1. second configuration of the Mo Σ5(100) twist GB: PET-MAD (a learned potential, grain ang: 18, relaxed ang: 12) γGB 2.27 J/m2, grain boundary excess volume 0.270 Å
2. a Σ19(331) grain boundary in Cu: r²SCAN γGB 0.916 J/m2, grain boundary excess volume 0.262 Å, specific resistance AR 0.2044 fΩ m²
3. (210) symmetrical tilt boundary (Σ = 5) in iridium: PET-MAD (a learned potential) γGB 1.40 J/m2, grain boundary excess volume 0.376 Å
4. a (20-23) grain boundary in Ru, second form: LDA (VASP, on a learned potential's structure) γGB 2.17 J/m2